Calculated properties

| Compound | Space group | System | Method | Atomic volume [Å3/atom] |
|---|---|---|---|---|
| CdO$_2$Sn | P4mm | - | rev-vdW-DF2 | 17.4 |
| GeSc$_2$SeTe$_3$ | Imm2 | (100) in-plane biaxial strain of -2.25% | PET-OMat-S (machine-learned potential) | 27.5 |
| Cr$_3$Mo$_3$Si$_2$ | R32 | uniaxial [0001] strain of -3% | DFT-PBEsol | 12.7 |
| GePd$_4$Si | P$\bar{6}$m2 | - | DFT-r2SCAN | 14.5 |
| C$_2$Ge$_3$Si$_5$ | I$\bar{4}$m2 | (001) in-plane biaxial strain of +1% | DFT-PBE | 16.8 |
| YSc3AlN5 | Imm2 | -1.2% biaxial strain in the (010) plane | DFT-r2SCAN | 11.3 |
| CaCdMo$_2$O$_8$ | I$\bar{4}$ | (100) in-plane biaxial strain of -1% | SevenNet-l3i5 (machine-learned potential) | 13.2 |
| Si6Ge3CSn2 | Cm | -0.75% biaxial strain in the (001) plane | DFT-r2SCAN | 20.8 |